Simulation summary

## hydroxylated α-cristobalite SiO2(101) with 4.9 single silanols per nm², reaction O-Ni(iPr-amd)* + H2O + H2O → O-Ni(OH)* + HiPr-amd + H2O (co-reactant's ligand exchange; following O-H* + Ni(iPr-amd)2 → O-Ni(iPr-amd)* + HiPr-amd; the grafted Ni is bonded to one O and one OH of the surface; iPr-amd = N,N'-diisopropylacetamidinato), slab model with a 1.63 nm² lateral cell
r2SCAN+rVV10 results
remark: the reference surface isn't in its lowest form; the reference surface relaxed to a lower form
transition-state interatomic distance of the Ni–N bond broken in the reaction, larger of two values: 2.11 Å
lower-bound estimate of the transition structure's imaginary frequency: 1040 cm^-1